Compound & Case & Theory & Remark & Quadrupole coupling eQVzz/h of ²⁵Mg [MHz] \\
\hline
periclase (magnesium oxide) & copper on the magnesium site, charge +1, spin 1, about Oh symmetry, nucleus: Mg with 6 O at 2.08 to 2.11 Å, 2.98 Å from the atom with the most spin, mean of 12 alike & PBEsol on HSE06 geometries & the sign means little, as η is near 1 & -0.90 \\